formula & space group & system & functional & remark & result \\
\hline
Si & - & substitutional Zn atom next to a substitutional Zn atom, charge 0, spin 1, about D3d symmetry, nucleus: Si with 3 Si at 2.34 to 2.36 Å and 1 Zn at 2.38 Å, with the most spin, mean of 6 alike & HSE06 hybrid DFT & the ground state is unsure; probably depends on the cell's size & net spin on the atom (in its Voronoi cell) 0.117 electrons; net s spin on the atom (in its PAW sphere) 0.005 electrons; net p spin on the atom (in its PAW sphere) 0.051 electrons; net d spin on the atom (in its PAW sphere) 0.002 electrons \\
isolated neutral F–Y diatomic system & - & lowest electronic state found, positive if the Y end is positive & scalar-relativistic r²SCAN & - & dipole moment (0.15 Å apart) 2.91 D; dipole moment (0.2 Å apart) 0.42 D; dipole moment (0.25 Å apart) 0.17 D; dipole moment (0.3 Å apart) 2.35 D; dipole moment (0.35 Å apart) 2.76 D; dipole moment (0.4 Å apart) 3.04 D \\
amorphous SiO$_{2}$ with 4.1 OH per 100 Å² of surface & - & reaction O-[C4H12NSi]* + Hf(MeCp)2Me(OMe) → O-Hf(MeCp)2(OMe)* + [C4H12NSi]Me (Hf(MeCp)2Me(OMe) = methoxo(methyl)bis(methylcyclopentadienyl)hafnium) at a full inhibitor layer of bis(dimethylamino)dimethylsilane (bound by SiMe2(NMe2)2 + H* → SiC4H12N* + C2H7N; 2.1 per nm²), less one molecule per cell,, 1.45 nm² cell, gas at 10 Pa & transition-state theory on rev-vdW-DF2//r²SCAN+rVV10 & not checked against measurements; a higher saddle may lie on the way; from a constrained structure, not a true saddle; one patch of a glass that a learned potential made; the reference layer relaxed to a lower form; the slab has a lower form; with estimated vibrations & log10 of the net rate per site in s⁻¹, ignoring competing reactions (150 °C) -30.3; log10 of the net rate per site in s⁻¹, ignoring competing reactions (250 °C) -25.2; log10 of the net rate per site in s⁻¹, ignoring competing reactions (350 °C) -21.8 \\
the gas-phase dissociative electron attachment e⁻ + AlCl2(NH3) → AlCl(NH3) + Cl⁻ & - & - & PBE0-D3(BJ)//ωB97X-D3(BJ) & not checked against measurements & thermochemical threshold energy at 0 K 0.28 eV \\
gas-phase dissociation GeMe3(O2CH)⁺ → GeMe2(O2CH) + CH3⁺ & - & - & ωB97M-V//ωB97X-D3(BJ) & not checked against measurements & dissociation energy at 0 K 4.10 eV \\
zinc-blende AlP & F$\bar{4}$3m & As-on-Al substitution, neutral, 1e20 defects/cm³, 300 K, relaxation-time approximation & r²SCAN + T-matrix and Boltzmann transport & this method missed its lab check & phonon frequency (below which 50% of the heat is carried) 3.7 THz; phonon mean free path (below which 50% of the heat is carried) 59 nm \\
Zr on Mo's site beside an adatom of H in free-standing monolayer 2H-MoS2 & - & - & dielectric-dependent range-separated hybrid r²SCAN & - & most stable charge with Fermi level in mid gap -1 e; highest stable charge 1 e; lowest stable charge -1 e \\
the reaction TaNF3* → TaF3* + N* on N-terminated ε-TaN(10-11) & - & - & r²SCAN+rVV10//rev-vdW-DF2 & this method puts whole depositions too far uphill & reaction energy (each species adsorbed separately) 0.95 eV \\